First-principles data

vdW-DF-cx gives tetragonal InMnHf2 in P4/mmm an average DOS within approximately ±0.2 eV of the Fermi level of 0.380 states/eV per atom and an avg. Fermi velocity vF of 2.918 10⁵ m/s.
HISS gives the (110) surface of orthorhombic PdV in Pnma (t_film = 7.9 Å) an average DOS within approximately ±0.2 eV of the Fermi level of 0.509 states/eV per atom.
r2SCAN meta-GGA gives the (100) surface of tetragonal RhBa2 in P42/mnm (t_film = 10.7 Å) an average DOS within approximately ±0.2 eV of the Fermi level of 0.905 states/eV per atom.
optB88-vdW predicts that the (11-20) surface of rhombohedral MoVTaC2 in R3m (t_film = 4.5 Å) has an average DOS within approximately ±0.2 eV of the Fermi level of 0.684 states/eV per atom.